Computed values

According to r2SCAN, a (01-12) slab of shandite (Ni3Pb2S2) (top layer half a plane of NiPb2, then S) has an isotropic surface stress f (tensile positive) of 0.9 N/m.
At the DD-RSH-CAM level, In(Cd) in Ag2CdSiTe2Se2 (C2, #5) (remark: further charges may be stable) shows a transition level ε(+/-) measured from the VBM of 1.38 eV and a transition level ε(+/-) measured down from the CBM of 0.21 eV.
According to r2SCAN, Va(Sr)[0] in Sr3Al4O9 (P-1, #2) (Wyckoff position 2i (0.31, 0.21, 0.46), Sr-rich limit) has an energy of formation of 9.65 eV.
According to r2SCAN with HSE06 band edges, N(O) in Na8Ga2O7 (P2_1/c, #14) (Wyckoff position 4e (0.4, 0.7, 0.72), at the chemical potential limit most favorable to the defect) has a formation energy E_f of the defect with charge +3 for a Fermi level at the top of the valence band of 0.67 eV, a formation energy E_f of the defect with charge +2 for a Fermi level at the top of the valence band of 0.39 eV, a formation energy E_f of the defect with charge 0 for a Fermi level at the top of the valence band of 1.69 eV and a formation energy E_f of the defect with charge -1 for a Fermi level at the top of the valence band of 4.12 eV.
At the r2SCAN level, a (110) slab of Na5WO4N (Cmc2_1, #36) (top layer NaO, then NaO and NaWO) shows a surface energy of 0.77 J m-2.
At the r2SCAN+rVV10 level, VTe (P4/nmm, #129) shows a monolayer EA of 4.38 eV, an overall nucleus-to-nucleus thickness of the 2D sheet of 3.73 Å, a bulk interlayer spacing of 6.71 Å and a minimum interatomic separation between neighbouring layers of 4.05 Å.
At the DD-RSH-CAM level, F(S) in Sc2S3 (P-1, #2) (lattice site 2i, frac. coords [0.35, 0.22, 0.38]) shows a transition level ε(+/0) measured from the VBM of 2.60 eV and a transition level ε(+/0) measured down from the CBM of 0.04 eV.
At the r2SCAN level, a (011) slab of Ti3CN2 (Immm, #71) (top layer half a plane of Ti, then N, Ti and C) shows an isotropic surface stress f (tensile positive) of -0.5 N/m.
According to HSE06, a (010) slab of Ca4BiNTe (Cmcm, #63) (top layer 2 Ca, then BiTe, from the bulk band edges) has an electron affinity χ of 2.56 eV.
According to r2SCAN, a (101) slab of Ba2SrO3 (Immm, #71) (top layer BaO, then SrO) has an isotropic surface stress f (tensile positive) of 0.7 N/m.
According to r2SCAN, a (010) slab of Ca3Zn3Al (Cmcm, #63) (top layer 2 Ca, then Zn) has a work function Φ of 2.27 eV.
According to r2SCAN+rVV10 with HSE06 band edges, Sr on K's site in CsK2Sb (Fm-3m) (in the growth that favours it most) (remark: further charges may be stable) has a formation energy with the Fermi level at midgap of 0.13 eV.
According to r2SCAN, a (001) slab of FeB-type YCu (top layer YCu, then YCu) has a surface energy of 1.30 J m-2.
According to r2SCAN with HSE06 band edges, interstitial Dy in DyPS4 (I41/acd) (in the growth that favours it most) has a formation energy E_f of the defect with charge +3 for a Fermi level at the top of the valence band of -1.82 eV, a formation energy E_f of the defect with charge +2 for a Fermi level at the top of the valence band of 0.21 eV, a formation energy E_f of the defect with charge +1 for a Fermi level at the top of the valence band of 1.79 eV and a formation energy E_f of the defect with charge 0 for a Fermi level at the top of the valence band of 4.78 eV.
According to HSE06 on a learned potential's paths, Te migration by the vacancy mechanism in Sc2Te3 (Fddd) (charge: -2, path: the easiest) has a migration energy ΔEm of 1.62 eV.
At the r2SCAN with HSE06 band edges level, O vacancy in AgMoSbO6 (P-31c) (in the growth that favours it most) (remark: further charges may be stable; The perfect crystal gains by a distortion that a defect or a carrier set off in another calculation, so it is probably unstable at 0 K, and these numbers are for the undistorted form) shows a formation energy with the Fermi level at midgap of 0.91 eV.